Calculated properties

crystal, case, method, remark, result
amorphous oxide of Ga and Zn in the atomic ratio 1:1, "Zn atom (with a share of the trapped electrons; neighbours O at 1.93, 2.10 and 2.25 Å; nearest metal Ga at 2.35 Å; 5.42 Å from the defect) at interstitial H (charge -1; as a hydroxyl; nearest metals Zn at 2.5 Å, Ga at 2.6 Å, Ga at 2.6 Å, Zn at 2.7 Å and Zn at 2.9 Å)", r2SCAN meta-GGA, such values missed their lab check; a learned potential made the glass; metals trap two of the electrons, ⁶⁷Zn C_Q 28.2 MHz; electric field gradient asymmetry parameter 0.75
amorphous oxide of In and Zn in the atomic ratio 1:3, "Zn atom (bonded to 4 O; 3.16 Å from the defect) at an O vacancy with one H 3.0 Å away (charge -1; as H on metal; the missing O was bonded to 1 In and 3 Zn; the metals nearest to the vacant site are Zn at 1.4 Å, Zn at 1.5 Å, In at 2.1 Å, Zn at 2.5 Å and Zn at 3.2 Å)", LAK on r2SCAN geometries, "such values missed their lab check; a learned potential made the glass; it may ionize in a larger cell; metals trap two of the electrons, and in HSE06 such forms are almost never as stable as charge +1", ⁶⁷Zn C_Q 24.1 MHz